DFT results

formula & space group & system & functional & unpaired electrons (charge +1) & unpaired electrons (charge 0) & unpaired electrons (charge -1) \\
\hline
monoclinic ICl3 & P21/c, no. 14 & O_{Cl} defect, Wyck. 4e, frac. coords [0.25, 0.75, 0.3] & r2SCAN+rVV10 with HSE06 band edges & 0.00 & 1 & 0.00 \\